DFT results

PdNi2InSb in P3m1; HSE; lowest Γ-point phonon frequency excluding acoustic modes (imaginary reported as negative) 89.64 1/cm
Cs2PdF6 in Fm-3m; GGA-PBEsol; lowest Γ-point phonon frequency excluding acoustic modes (imaginary reported as negative) 60.13 1/cm; ε∞ (isotropic average) 2.384; static refractive index n(0) averaged over directions 1.544; birefringence n∥ − n⊥ relative to the optic axis 0.000
Sr4Zr3O10 in I4/mmm; rigid-ion Morse (force field); lowest Γ-point phonon frequency excluding acoustic modes (imaginary reported as negative) 54.40 1/cm
Au3Ag7 in C2/m; GGA-PBEsol; lowest Γ-point phonon frequency excluding acoustic modes (imaginary reported as negative) 57.13 1/cm
Ag2FeCuP2O8 in P-4; GGA-PBEsol; lowest Γ-point phonon frequency excluding acoustic modes (imaginary reported as negative) 37.65 1/cm
CaSnC2O6 in R-3; SevenNet-l3i5 (machine-learned potential); lowest Γ-point phonon frequency excluding acoustic modes (imaginary reported as negative) 38.30 1/cm
Ti5NbIr6 in Immm; GGA-PBEsol; lowest Γ-point phonon frequency excluding acoustic modes (imaginary reported as negative) 64.88 1/cm
BaYPd4 in F-43m; PET-OMAD-S (machine-learned potential); lowest Γ-point phonon frequency excluding acoustic modes (imaginary reported as negative) 53.57 1/cm
FeIr4Mg3 in P4/mmm; MACE-MPA-0 (machine-learned potential); lowest Γ-point phonon frequency excluding acoustic modes (imaginary reported as negative) 69.13 1/cm
MoCr2InB4 in Pmmm; GGA-PBEsol; lowest Γ-point phonon frequency excluding acoustic modes (imaginary reported as negative) 83.25 1/cm
Ti2PdNiSi4 in Pm; PET-OMat-S (machine-learned potential); lowest Γ-point phonon frequency excluding acoustic modes (imaginary reported as negative) 121.0 1/cm
KBaAs in P-62m; N12; lowest Γ-point phonon frequency excluding acoustic modes (imaginary reported as negative) 33.22 1/cm
TiCoAgAl in I-4m2; HSE12s (remark: doubtful: it relaxed to a cell whose proportions differ from the given one's by over 8%); lowest Γ-point phonon frequency excluding acoustic modes (imaginary reported as negative) 124.9 1/cm
Sc4SnGeSe2 in P2/m; PET-OMAD-S (machine-learned potential); lowest Γ-point phonon frequency excluding acoustic modes (imaginary reported as negative) 76.96 1/cm
Zn2HfSiO6 in R3; GGA-PBEsol; lowest Γ-point phonon frequency excluding acoustic modes (imaginary reported as negative) 61.13 1/cm; ε∞ (isotropic average) 4.554; static refractive index n(0) averaged over directions 2.134; birefringence n∥ − n⊥ relative to the optic axis -0.034
C4H5BrN2O in P-1; PET-OMat-S+D3(BJ) (machine-learned potential); lowest Γ-point phonon frequency excluding acoustic modes (imaginary reported as negative) 57.55 1/cm
InSbSe2 in R-3m; GGA-PBEsol; lowest Γ-point phonon frequency excluding acoustic modes (imaginary reported as negative) 59.52 1/cm
Ba3GeAlSn2 in Imm2; PET-MAD-S 1.6 (machine-learned potential); lowest Γ-point phonon frequency excluding acoustic modes (imaginary reported as negative) 34.19 1/cm
Dy3Ag3Si2Ge in P-62m; PET-OMat-S (machine-learned potential); lowest Γ-point phonon frequency excluding acoustic modes (imaginary reported as negative) 81.95 1/cm
Au2PdIn in I4/mmm; HSE; lowest Γ-point phonon frequency excluding acoustic modes (imaginary reported as negative) 52.87 1/cm
CdZn3Se2Te2 in R3m; MACE-MPA-0 (machine-learned potential); lowest Γ-point phonon frequency excluding acoustic modes (imaginary reported as negative) 32.19 1/cm
Ca2SbH in P4/nmm; GGA-PBEsol; lowest Γ-point phonon frequency excluding acoustic modes (imaginary reported as negative) 69.98 1/cm
Ca6Al2O in Fm-3m; GGA-PBEsol; lowest Γ-point phonon frequency excluding acoustic modes (imaginary reported as negative) -30.08 1/cm
IrRh7 in Fm-3m; GGA-PBEsol; lowest Γ-point phonon frequency excluding acoustic modes (imaginary reported as negative) 125.8 1/cm
LuRhH6 in R-3m; GGA-PBEsol; lowest Γ-point phonon frequency excluding acoustic modes (imaginary reported as negative) 61.81 1/cm
Fe4Zr5Si3 in C2; MACE-MPA-0 (machine-learned potential); lowest Γ-point phonon frequency excluding acoustic modes (imaginary reported as negative) -85.19 1/cm
Ba6SnO8 in Fm-3m; GGA-PBEsol; lowest Γ-point phonon frequency excluding acoustic modes (imaginary reported as negative) 25.83 1/cm; ε∞ (isotropic average) 3.963; static refractive index n(0) averaged over directions 1.991; birefringence n∥ − n⊥ relative to the optic axis 0.000
CsInSe in P4/nmm; GGA-PBEsol; lowest Γ-point phonon frequency excluding acoustic modes (imaginary reported as negative) -54.60 1/cm; onset energy of strong light absorption (abs. coeff. 10/μm) 1.839 eV; reflectivity at 589 nm 33.06 %; n(589 nm) 3.585; 589 nm extinction coefficient 0.633; n(193 nm) 1.178
Ti4InO3 in P6_3/mmc; MACE-MPA-0 (machine-learned potential); lowest Γ-point phonon frequency excluding acoustic modes (imaginary reported as negative) 43.97 1/cm
Li2CuTaS4 in Pc; PET-MAD-S 1.6 (machine-learned potential); lowest Γ-point phonon frequency excluding acoustic modes (imaginary reported as negative) 57.94 1/cm
In4Al3As4Sb3 in R3m; PET-OMAD-S (machine-learned potential); lowest Γ-point phonon frequency excluding acoustic modes (imaginary reported as negative) 21.86 1/cm
ScNi4Zn in F-43m; MACE-MPA-0 (machine-learned potential); lowest Γ-point phonon frequency excluding acoustic modes (imaginary reported as negative) 99.19 1/cm